Simulation summary

[r2SCAN] Zr3Ni [Cmcm], (010) surface, slab: large: ΔE_H* (r2SCAN) = -1.22 eV
[r2SCAN] Li4PtIn [P6/mmm, #191]: density = 6.05 g/cm^3, signed distance to the hull of all other phases (positive above) = -3 meV atom⁻¹, crystal binding energy relative to isolated atoms = 2.86 eV per atom, N(EF) = 0.34 per eV per atom
[r2SCAN] Ti6ON [P-31c], (11-23) surface: WF = 3.5 eV
[r2SCAN] CoSi3P3 [P21, #4]: volume = 15 Å³ per atom